DFT results

According to DD-RSH-CAM, C replacing Hf in ordered Hf0.5Zr0.5O2 (No. 2) (an ordered alloy) (remark: this charge state isn't settled) has a distance from the C atom to its nearest neighbour, O (charge 0) of 1.25 Å, a displacement of the C atom from the lattice site (charge 0) of 1.33 Å, a distance from the C atom to its nearest neighbour, O (charge -2) of 1.31 Å and a displacement of the C atom from the lattice site (charge -2) of 0.96 Å.